Simulation summary

TaN [P-62m], W migration by the vacancy mechanism, on Ta's site, paired with a vacancy of Ta, rich limits set by the pure elements or spontaneous vacancies, ignoring other compounds | optB86b-vdW on r2SCAN geometries (remark: the same calculation in r2SCAN missed its lab check; may not be converged with the cell's size; a lower path may be missing; diffusion in real samples may be far faster) | diffusion activation energy at the equilibrium vacancy concentration under Ta-rich conditions 6.75 eV | diffusion activation energy at the equilibrium vacancy concentration under N-rich conditions 4.07 eV
hexagonal titanium aluminum carbide Ti2AlC [P6_3/mmc], Zr diffusing by the vacancy mechanism, on the Al sublattice, in a pair with one Al vacancy | DFT (r2SCAN) (remark: this method missed its lab check; an upper bound; diffusion in real samples may be far faster) | diffusion activation energy at the equilibrium vacancy concentration, bulk Al reference 3.92 eV
NiSi2 [Fm-3m], Sb migration by the vacancy mechanism, on Si's site, paired with a vacancy of Si, rich limits set by the pure elements or spontaneous vacancies, ignoring other compounds | optB86b-vdW on r2SCAN geometries (remark: the same calculation in r2SCAN missed its lab check; an upper bound; diffusion in real samples may be far faster) | diffusion activation energy at the equilibrium vacancy concentration under Ni-rich conditions 0.73 eV | diffusion activation energy at the equilibrium vacancy concentration under Si-rich conditions 1.22 eV
cubic intermetallic RhAl [Pm-3m], Ru diffusing by the vacancy mechanism, Rh sublattice, paired with V_Rh, rich limits at the elemental references or the onset of spontaneous vacancy formation, other compounds not considered | RPBE on r2SCAN geometries (remark: the same calculation in r2SCAN missed its lab check; diffusion in real samples may be far faster) | diffusion activation energy at the equilibrium vacancy concentration under Rh-rich conditions 5.33 eV | diffusion activation energy at the equilibrium vacancy concentration under Al-rich conditions 3.75 eV
MoC [P-6m2], Be migration by the vacancy mechanism, on C's site, paired with a vacancy of C, rich limits set by the pure elements or spontaneous vacancies, ignoring other compounds | RPBE on r2SCAN geometries (remark: the same calculation in r2SCAN missed its lab check; diffusion in real samples may be far faster) | diffusion activation energy at the equilibrium vacancy concentration under Mo-rich conditions 3.33 eV | diffusion activation energy at the equilibrium vacancy concentration under C-rich conditions 3.70 eV
Au [Fm-3m], Sc migration by the vacancy mechanism, on Au's site, paired with a vacancy of Au | RPBE on r2SCAN geometries (remark: the same calculation in r2SCAN missed its lab check on differences between solutes) | Q with thermal equilibrium vacancies 1.13 eV | Q at fixed vacancy concentration 0.85 eV
cubic intermetallic PtAl2 [Fm-3m], Ge diffusing by the vacancy mechanism, Al sublattice, paired with V_Al, rich limits at the elemental references or the onset of spontaneous vacancy formation, other compounds not considered | RPBE on r2SCAN geometries (remark: the same calculation in r2SCAN missed its lab check; diffusion in real samples may be far faster) | diffusion activation energy at the equilibrium vacancy concentration under Pt-rich conditions 1.73 eV | diffusion activation energy at the equilibrium vacancy concentration under Al-rich conditions 3.05 eV
ScAl [Pm-3m], Ga migration by the vacancy mechanism, starting from Ga on Sc's site and a vacancy of Sc, whose lowest pair has Ga moved to Al's site, rich limits set by the pure elements or spontaneous vacancies, ignoring other compounds | optB86b-vdW on r2SCAN geometries (remark: the same calculation in r2SCAN missed its lab check; the whole cell distorts, so it may depend on the cell's size; an upper bound; diffusion in real samples may be far faster) | diffusion activation energy at the equilibrium vacancy concentration under Sc-rich conditions 2.08 eV | diffusion activation energy at the equilibrium vacancy concentration under Al-rich conditions 1.13 eV
RuTi [Pm-3m], Ni migration by the vacancy mechanism, on Ru's site, paired with a vacancy of Ru, rich limits set by the pure elements or spontaneous vacancies, ignoring other compounds | RPBE on r2SCAN geometries (remark: the same calculation in r2SCAN missed its lab check; an upper bound; diffusion in real samples may be far faster) | diffusion activation energy at the equilibrium vacancy concentration under Ru-rich conditions 6.16 eV | diffusion activation energy at the equilibrium vacancy concentration under Ti-rich conditions 4.68 eV
cubic zirconium nitride ZrN [Fm-3m], La diffusing by the vacancy mechanism, Zr sublattice, paired with V_Zr, rich limits at the elemental references or the onset of spontaneous vacancy formation, other compounds not considered | RPBE on r2SCAN geometries (remark: the same calculation in r2SCAN missed its lab check; diffusion in real samples may be far faster) | diffusion activation energy at the equilibrium vacancy concentration under Zr-rich conditions 5.83 eV | diffusion activation energy at the equilibrium vacancy concentration under N-rich conditions 3.86 eV
hexagonal titanium aluminum nitride Ti2AlN [P6_3/mmc], Hf diffusing by the vacancy mechanism, on the Al sublattice, in a pair with one Al vacancy | PBEsol on r2SCAN geometries (remark: the same calculation in r2SCAN missed its lab check; an upper bound; diffusion in real samples may be far faster) | diffusion activation energy at the equilibrium vacancy concentration, bulk Al reference 3.95 eV
cubic intermetallic OsAl [Pm-3m], In diffusing by the vacancy mechanism, Al sublattice, paired with V_Al, rich limits at the elemental references or the onset of spontaneous vacancy formation, other compounds not considered | DFT (r2SCAN) (remark: this method missed its lab check; an upper bound; diffusion in real samples may be far faster) | diffusion activation energy at the equilibrium vacancy concentration under Os-rich conditions 5.97 eV | diffusion activation energy at the equilibrium vacancy concentration under Al-rich conditions 6.85 eV
cubic tantalum carbide TaC [Fm-3m], Be diffusing by the vacancy mechanism, Ta sublattice, paired with V_Ta, rich limits at the elemental references or the onset of spontaneous vacancy formation, other compounds not considered | DFT (r2SCAN) (remark: this method missed its lab check; the lowest pair isn't fully relaxed; diffusion in real samples may be far faster) | diffusion activation energy at the equilibrium vacancy concentration under Ta-rich conditions 6.85 eV | diffusion activation energy at the equilibrium vacancy concentration under C-rich conditions 6.22 eV
cubic intermetallic AuAl2 [Fm-3m], Rh diffusing by the vacancy mechanism, Al sublattice, paired with V_Al, rich limits at the elemental references or the onset of spontaneous vacancy formation, other compounds not considered | RPBE on r2SCAN geometries (remark: the same calculation in r2SCAN missed its lab check; diffusion in real samples may be far faster) | diffusion activation energy at the equilibrium vacancy concentration under Au-rich conditions 1.51 eV | diffusion activation energy at the equilibrium vacancy concentration under Al-rich conditions 2.14 eV
Os [P63/mmc], Bi migration by the vacancy mechanism, on Os's site, paired with a vacancy of Os | PBEsol on r2SCAN geometries (remark: the same calculation in r2SCAN missed its lab check on differences between solutes) | Q with thermal equilibrium vacancies 5.77 eV | Q at fixed vacancy concentration 2.29 eV
orthorhombic molybdenum carbide Mo2C [Pbcn], K diffusing by the vacancy mechanism, Mo-site substitution plus Mo vacancy, a < c < b cell convention, element-rich limits at the elemental phases or spontaneous vacancy onset, ignoring other compounds | RPBE on r2SCAN geometries (remark: the same calculation in r2SCAN missed its lab check; diffusion in real samples may be far faster) | diffusion activation energy at the equilibrium vacancy concentration under Mo-rich conditions 4.54 eV | diffusion activation energy at the equilibrium vacancy concentration under C-rich conditions 4.26 eV